DFT results

r2SCAN+rVV10 predicts that Si25.7Ca11.5O62.8 glass (remark: a learned potential made the glass) has an average Born dynamical charge of calcium of 2.31 e, an average Born dynamical charge of oxygen of -1.71 e and an average Born dynamical charge of silicon of 3.14 e.

r2SCAN+rVV10 gives In30.6Ga5.1Hf3.5O60.7 glass (remark: a learned potential made the glass) an average Born dynamical charge of gallium of 2.94 e, an average Born dynamical charge of hafnium of 4.84 e, an average Born dynamical charge of indium of 3.29 e and an average Born dynamical charge of oxygen of -2.19 e.

r2SCAN+rVV10 gives germanium-silicon-arsenic-selenium glass (9 at.% Ge, 10 at.% Si, 27 at.% As and 54 at.% Se) (remark: a learned potential made the glass) an average Born dynamical charge of arsenic of 0.80 e, an average Born dynamical charge of germanium of 2.18 e, an average Born dynamical charge of selenium of -1.20 e and an average Born dynamical charge of silicon of 2.39 e.

r2SCAN+rVV10 predicts that amorphous In56Zn28Al16 oxide (remark: a learned potential made the glass) has an average Born dynamical charge of aluminum of 2.77 e, an average Born dynamical charge of indium of 3.21 e, an average Born dynamical charge of oxygen of -2.09 e and an average Born dynamical charge of zinc of 2.12 e.

r2SCAN+rVV10 predicts that In27.3Hf10.6O62.1 glass (remark: a learned potential made the glass) has an average Born dynamical charge of hafnium of 4.91 e, an average Born dynamical charge of indium of 3.32 e and an average Born dynamical charge of oxygen of -2.30 e.

r2SCAN+rVV10 predicts that amorphous Si93Al7 oxynitride with 91% N (remark: a learned potential made the glass) has an average Born dynamical charge of aluminum of 2.88 e, an average Born dynamical charge of nitrogen of -2.44 e, an average Born dynamical charge of oxygen of -2.08 e and an average Born dynamical charge of silicon of 3.28 e.

r2SCAN+rVV10 predicts that Si20.5B8.3La7.2O64.1 glass (remark: a learned potential made the glass) has an average Born dynamical charge of boron of 2.23 e, an average Born dynamical charge of lanthanum of 3.87 e, an average Born dynamical charge of oxygen of -1.77 e and an average Born dynamical charge of silicon of 3.27 e.

r2SCAN+rVV10 predicts that amorphous Ge24Se76 (remark: a learned potential made the glass) has an average Born dynamical charge of germanium of 2.35 e and an average Born dynamical charge of selenium of -0.74 e.

r2SCAN+rVV10 predicts that Zn23.4Hf10Zr4.6In3.8O58.2 glass (remark: a learned potential made the glass) has an average Born dynamical charge of hafnium of 4.83 e, an average Born dynamical charge of indium of 3.26 e, an average Born dynamical charge of oxygen of -2.30 e, an average Born dynamical charge of zinc of 2.15 e and an average Born dynamical charge of zirconium of 4.95 e.

r2SCAN+rVV10 gives Hf20.6Ba9.9Si7.4La3.3O34N24.7 glass (remark: a learned potential made the glass) an average Born dynamical charge of barium of 2.81 e, an average Born dynamical charge of hafnium of 4.26 e, an average Born dynamical charge of lanthanum of 4.11 e, an average Born dynamical charge of nitrogen of -2.92 e, an average Born dynamical charge of oxygen of -2.41 e and an average Born dynamical charge of silicon of 3.15 e.

r2SCAN+rVV10 predicts that Hf20.1Ti9.9Y4.1O66 glass (remark: a learned potential made the glass) has an average Born dynamical charge of hafnium of 5.08 e, an average Born dynamical charge of oxygen of -2.52 e, an average Born dynamical charge of titanium of 4.73 e and an average Born dynamical charge of yttrium of 4.08 e.

r2SCAN+rVV10 gives germanium-arsenic-tellurium glass (18 at.% Ge, 42 at.% As and 40 at.% Te) (remark: a learned potential made the glass) an average Born dynamical charge of arsenic of 0.14 e, an average Born dynamical charge of germanium of 1.91 e and an average Born dynamical charge of tellurium of -1.03 e.

r2SCAN+rVV10 gives Si15.6B11Ca6.1Y5.3O61.9 glass (remark: a learned potential made the glass) an average Born dynamical charge of boron of 2.24 e, an average Born dynamical charge of calcium of 2.37 e, an average Born dynamical charge of oxygen of -1.74 e, an average Born dynamical charge of silicon of 3.19 e and an average Born dynamical charge of yttrium of 3.54 e.

r2SCAN+rVV10 gives germanium-antimony-selenium glass (14 at.% Ge, 20 at.% Sb and 66 at.% Se) (remark: a learned potential made the glass) an average Born dynamical charge of germanium of 2.53 e, an average Born dynamical charge of antimony of 2.86 e and an average Born dynamical charge of selenium of -1.40 e.

r2SCAN+rVV10 predicts that Sn18.9In8.1Si4.1W2.7O66.2 glass (remark: a learned potential made the glass) has an average Born dynamical charge of indium of 3.38 e, an average Born dynamical charge of oxygen of -2.02 e, an average Born dynamical charge of silicon of 3.41 e, an average Born dynamical charge of tin of 4.08 e and an average Born dynamical charge of tungsten of 5.32 e.

r2SCAN+rVV10 gives 93HfO$_2$–7GeO$_2$ glass (mol%) (remark: a learned potential made the glass) an average Born dynamical charge of germanium of 3.79 e, an average Born dynamical charge of hafnium of 4.98 e and an average Born dynamical charge of oxygen of -2.45 e.